First-principles data

AlMgO8Sc3Zn (No. 160) by GGA-PBE (remark: doubtful: it includes the strain energy of another functional's geometry) → E_mix (ref. MgZnAl4O8 and MgZnSc4O8, both F-43m) 35.54 meV atom⁻¹